Simulation summary

* AlSiTe3 (P-31m): hybrid DFT (HSE06) calculated bandgap 1.7 eV
* Cu2SiTeSe2 (Imm2): DFT (r2SCAN) density 5.44 g/cm³, E_hull (compound itself excluded from the hull) 25 meV/atom, cohesive energy 3.57 eV/atom